Calculated properties

formula  symmetry  system  theory  remark  relative formation energy of Zn (most stable site = 0) under extreme Ni-rich conditions, at which a native defect forms at no energy cost [eV]  relative formation energy of Zn (most stable site = 0) under extreme Al-rich conditions, at which a native defect forms at no energy cost [eV]  ΔE_f relative to the most stable Zn site (midpoint chemical potentials) [eV]
Al1 Ni1  Pm-3m  Zn-on-Ni substitution (Zn(Ni))  r2SCAN meta-GGA  not checked against measurements  1.80  0.00  0.77